{"compound": "bare (111) face of copper", "system": "reaction Co(CO)3(NO) → Co(CO)3* + NO* at a full inhibitor layer of butanethiol (bound by BuSH → C4H9S* + ½ H2; 6.1 per nm²), 1.48 nm² supercell, gas pressure 10 Pa", "method": "transition-state theory on optB88-vdW//r²SCAN+rVV10", "remark": "not checked against measurements; from a constrained structure, not a true saddle; the final products' energy is unknown; the inhibitors move aside, over an unknown barrier; with estimated vibrations", "log10(r_net / s⁻¹) per site at 150 °C, competing reactions neglected": -39.2, "log10(r_net / s⁻¹) per site at 250 °C, competing reactions neglected": -31.8, "log10(r_net / s⁻¹) per site at 350 °C, competing reactions neglected": -26.8}
{"compound": "amorphous HfO2 at 6.7 OH per nm² with surface O-MoOF3* formed via O-H* + MoOF4 → O-MoOF3* + HF", "system": "reaction MoOF3* + H2 → MoHOF2* + HF, cell footprint 1.19 nm²", "method": "ωB97M-V//r²SCAN+rVV10", "remark": "not checked against measurements; an unconfirmed saddle; one patch of a glass that a learned potential made; the precursor's own reaction is doubtful", "activation barrier from the adsorbed state [eV]": 1.16, "ETS relative to the separated reactants [eV]": 1.06}
{"compound": "O-terminated TiN(111) with 1 ML O on the sites of the next N layer and H on 1/3 of the O atoms", "system": "reaction Mo(PhEt)2 → Mo(PhEt)* + PhEt (Mo(PhEt)2 = bis(ethylbenzene)molybdenum), cell footprint 1.62 nm²", "method": "optB88-vdW//r²SCAN+rVV10", "remark": "not checked against measurements", "reaction energy including product desorption, relative to the separated reactants [eV]": -0.05}
{"compound": "(101) face of α-cristobalite (SiO2) bearing 4.9 chlorine atoms per square nanometer", "system": "MoOCl4 adsorbed, cell footprint 1.63 nm²", "method": "transition-state theory on r²SCAN+rVV10", "remark": "not checked against measurements", "log10 of the molecular desorption rate constant in s⁻¹ at 150 °C": 12.3}
{"compound": "bare (110) face of tungsten", "system": "reaction [C4H9S]* + HfCp(NMe2)3 → NMe2* + [C4H9S]Hf(C5H5)(NMe2)2 (HfCp(NMe2)3 = (cyclopentadienyl)tris(dimethylamido)hafnium) at a full inhibitor layer of butanethiol (bound by BuSH → C4H9S* + ½ H2; 6.1 per nm²), 1.48 nm² supercell, gas pressure 10 Pa", "method": "transition-state theory on optB88-vdW//r²SCAN+rVV10", "remark": "not checked against measurements; an inhibitor lifts off the surface, over an unknown barrier; from a constrained structure, not a true saddle; the final products' energy is unknown; with estimated vibrations", "log10(r_net / s⁻¹) per site at 150 °C, competing reactions neglected": -99.8, "log10(r_net / s⁻¹) per site at 250 °C, competing reactions neglected": -82.1, "log10(r_net / s⁻¹) per site at 350 °C, competing reactions neglected": -70.1}
{"compound": "bare (0001) face of ruthenium", "system": "reaction C4H11O3Si* + H2O → Si(nBu)(OH)3 + OH* at a full inhibitor layer of butyltrihydroxysilane (bound by Si(nBu)(OH)3 → SiC4H11O3* + ½ H2; 5.1 per nm²), cell footprint 1.57 nm²", "method": "optB88-vdW//r²SCAN+rVV10", "remark": "r2SCAN+rVV10 missed its lab check on layers' densities and losses; a lower path may exist", "ETS relative to the separated reactants [eV]": 0.64}